Simulation summary

## monoclinic AuCsNH3 (space group C2/c, no. 15)
DFT (PBEsol) results
calculated largest spacing between adjacent energy levels near the Fermi level: 0.558 eV
calculated energy separation between the highest filled and lowest empty states: 0.558 eV

## triclinic Rh2BaF12 (space group P-1, no. 2), Cl substituting for F (ClF) (site 2 of 6), on 1 of 24 sublattice sites
HISS results
remark: doubtful
calculated largest spacing between adjacent energy levels near the Fermi level: 1.825 eV